formula & space group & measured & method & result \\
\hline
AlPO4·6H2O & P6_3mc & - & HSE06 & calculated VBM–CBM gap 7.14 eV \\
Cs2PtTe2 & Cmcm & - & optB86b-vdW & volume 37.6 A^3/atom \\
Ni5O8 & R-3m & - & PBE+U & maximum local magnetic moment 1.71 Bohr magnetons; saturation magnetic polarisation Js 0.00 T; energy change from FM to the most stable non-FM ordering -74 meV per magnetic atom \\
CsRh2Sb2 & I4/mmm & - & r2SCAN & bulk modulus B 40 GPa \\
PbCoCl4 & I-42d & - & r2SCAN+U & maximum local magnetic moment 2.59 Bohr magnetons; saturation magnetic polarisation Js 0.00 T; energy change from FM to the most stable non-FM ordering -1 meV per magnetic atom \\
YbMnGe & Pnma & - & r2SCAN & total magnetic moment per atom 0.00 μB/atom \\
Li2Fe3Ni9BP6 & P-6 & - & r2SCAN & maximum local magnetic moment 2.63 Bohr magnetons; saturation magnetic polarisation Js 0.38 T; Fermi-level spin polarization magnitude 7 %; energy change from FM to the most stable non-FM ordering 5 meV per magnetic atom \\
Li3Bi & P3m1 & - & r2SCAN & volume 19.9 A^3/atom \\
KLiZn2P2 & P-3m1 & - & PBE & calculated VBM–CBM gap 1.14 eV \\
Sn2P2S6 & Cmc2_1 & Sn2P2S6 (monoclinic, second modification): density = 3.56 g/cm³ & r2SCAN+rVV10 & ρ_calc 3.20 g/cc; energy above the lowest-energy combination of other phases 36 meV/atom; cohesive energy of the solid 3.64 eV/atom \\
LiEuAs & P63/mmc & - & PBE & formation energy from the elements -1.05 eV/atom \\
Y3Pt5Al6 & C2/m & - & r2SCAN & formation energy from the elements -1.16 eV/atom \\